gaseous ZnEt(NEtMe), name: ethyl(ethylmethylamido)zinc; ωB97M-V//ωB97X-D3(BJ) (remark: not checked against measurements); vertical ionization energy: 7.41 eV; adiabatic ionization energy: 7.19 eV
a-InGaZnO (In:Ga:Zn = 3:1:1), In atom (bonded to 5 O at 2.06 to 2.27 Å), defect-free, quenched sample 3; r2SCAN with semicore states (remark: such values missed their lab check, which had only other elements; a learned potential made the glass; the sign means little, as η is near 1); quadrupole coupling C_Q of ¹¹⁵In: 274 MHz
cleavage of the Si–Si bond in the Si cluster model SiH2(OH)-SiH3 by aqueous F⁻, 3 further explicit waters, etchant at 1 mol/L, associative path; ωB97M-V/SMD//B3LYP-D4 (remark: this method missed its lab check); electronic energy of the reactant complex relative to the separated reactants: -42.8 kJ/mol; electronic energy of the first transition state relative to the separated reactants (Si-F forms): -23.0 kJ/mol; electronic energy of the first intermediate relative to the separated reactants (adduct): -42.0 kJ/mol; electronic energy of the second transition state relative to the separated reactants (Si-Si breaks): -12.6 kJ/mol; electronic energy of the second intermediate relative to the separated reactants (with the bond broken and a new group on the center): -14.7 kJ/mol; electronic energy of the third transition state relative to the separated reactants (H transfer): -8.0 kJ/mol
bare Ru(0001), reaction [C5H6O2]H* + Ti(NMe2)4 → [C5H6O2]Ti(NMe2)3* + HNMe2 (Ti(NMe2)4 = tetrakis(dimethylamido)titanium) at a full inhibitor layer of acetylacetone (enol) (bound by Hacac → C5H7O2* + ½ H2; 2.5 per nm²), 1.57 nm² cell; optB88-vdW//r2SCAN+rVV10 (remark: not checked against measurements); transition-state energy (relative to the separated reactants): -0.42 eV; activation barrier (from the adsorbed state): 0.70 eV; reaction energy (from the separated reactants to the adsorbed products): -1.12 eV; reaction energy (from the separated reactants to the separated products): -0.74 eV
planar-constrained hexagonal h-AlN with 8.33% of the cations replaced by Ca and 4.17% by Ta, stress-free, one quasi-random Al42Ca4Ta2N48 cell; r2SCAN+rVV10; effective coordination number of Al: 4.5; mean bond length of Al: 1.957 Å; effective coordination number of Ca: 4.9; mean bond length of Ca: 2.233 Å; effective coordination number of Ta: 4.6; mean bond length of Ta: 1.989 Å
pair of neutral H and C atoms in vacuum, lowest electronic state found, spin-unrestricted; scalar-relativistic ωB97M-V (remark: unlike r2SCAN's); net number of unpaired spins (0.2 Å apart): 1; net number of unpaired spins (0.25 Å apart): 1; net number of unpaired spins (0.3 Å apart): 1; net number of unpaired spins (0.35 Å apart): 1; net number of unpaired spins (0.4 Å apart): 1; net number of unpaired spins (0.45 Å apart): 1
the gas-phase dissociative ionization e⁻ + SnH2(OH)2 → SnH(OH)2 + H⁺ + 2 e⁻; B2GP-PLYP-D3(BJ)//ωB97X-D3(BJ) (remark: not checked against measurements); thermochemical threshold energy at 0 K: 16.58 eV
Ta [#229], freestanding 3.04 nm (110) film, 13 atomic layers; RPBE on rescaled r2SCAN geometries (remark: not checked against measurements); excess energy over the bulk crystal (0 K): 0.168 eV/atom; excess energy per nominal surface area (0 K): 2.22 J/m²